DFT results

We ran GGA-PBEsol on double perovskite MgLa2TiO6 and found that its formation enthalpy is -3.40 eV atom⁻¹.

We ran PW91 on In3Ga2Te3Se2 (C2/m) (remark: doubtful: it includes the strain energy of another functional's geometry) and found that its formation enthalpy is -0.36 eV atom⁻¹.

When ordered Mg0.3Cd0.5Zn0.2S0.6Se0.4 (P1) is calculated with r²SCAN, the formation enthalpy is -1.03 eV atom⁻¹.

We ran GGA-PBEsol on Cd3SSeTe (Imm2) (remark: doubtful: it includes the strain energy of another functional's geometry) and found that its formation enthalpy is -0.49 eV atom⁻¹.